Calculated properties

| Formula | Space group | System | Functional | Remark | Minimum Li–N interatomic distance in charge state +3 [angstrom] | Lithium displacement from the lattice site in the +3 charge state [angstrom] | Minimum Li–N interatomic distance in charge state +2 [angstrom] | Lithium displacement from the lattice site in the +2 charge state [angstrom] | Minimum Li–N interatomic distance in charge state +1 [angstrom] | Lithium displacement from the lattice site in the +1 charge state [angstrom] |
|---|---|---|---|---|---|---|---|---|---|---|
| Si2CN4 (silicon carbodiimide nitride) | #41 | lithium replacing carbon (Li(C)) | HSE06 | this charge state isn't settled | 2.06 | 3.20 | 2.12 | 2.79 | 2.09 | 2.85 |